Computed values

At the LDA level, ZrNbMn$_{2}$ (space group P4/mmm) shows a net moment of 0.0 μB per atom. At the PBEsol level, Y$_{5}$IrRhO$_{12}$ (space group C2) shows a net moment of 0.1 μB per atom. At the r2SCAN level, MnPbTeO6 (space group P312) (remark: not the ground state) shows a net moment of 0.3 μB per atom. At the r2SCAN level, a film, in (010) orientation, of Mn$_{2}$Rh$_{3}$Ge (~13 Å thick, indexed on the ordered crystal's axes, outermost Mn replaced by Re) shows a net moment of 1.4 μB per atom. At the HSE06 level, a (11-20) film of LaCrAs2 (about 8 Å thick (on the ordered crystal's own axes)) shows a net moment of 0.8 μB per atom. At the SOGGA level, a (111) film of Y2FeGa6 (about 15 Å thick (on the ordered crystal's own axes)) (remark: doubtful) shows a net moment of 0.1 μB per atom. According to LDA, a film, in (11$\bar{2}$0) orientation, of SrRh$_{2}$Zn (~11 Å thick, indexed on the ordered crystal's axes, outermost Rh replaced by Co) has a net moment of 0.3 μB per atom. According to vdW-DF-cx, the Br4Cl2IrK2(001) surface (space group C2/m) (11.7 Å thick layer) has a net moment of 0.0 μB per atom. According to LDA+U, RbKNaCuF$_{6}$ (space group F$\bar{4}$3m) has a net moment of 0.2 μB per atom. At the GAM level, PrSF (space group P4/nmm) shows a net moment of 0.7 μB per atom. According to PBEsol, a (110)-oriented TiMnIrSn surface (space group F$\bar{4}$3m) (8.7 Å thick film) has a net moment of 0.4 μB per atom. At the PBEsol level, V$_{6}$WO$_{12}$ (space group R$\bar{3}$) shows a net moment of 0.6 μB per atom. According to PBEsol, a (11$\bar{2}$0)-oriented DyCuSi surface (space group P6$_{3}$/mmc) (4.1 Å thick film) has a net moment of 1.6 μB per atom. According to r2SCAN, a (010)-oriented double perovskite Ca$_{2}$ScOsO$_{6}$ surface (5.6 Å thick film) (remark: not the ground state) has a net moment of 0.3 μB per atom. At the PBEsol level, a (100)-oriented CeIr$_{2}$Ge$_{2}$ surface (space group P4/nmm) (4.2 Å thick film) shows a net moment of 0.0 μB per atom. At the PBEsol level, a film, in (001) orientation, of Ir$_{2}$O$_{2}$F$_{3}$ (~11 Å thick, indexed on the ordered crystal's axes, outermost F replaced by Br) shows a net moment of 0.1 μB per atom.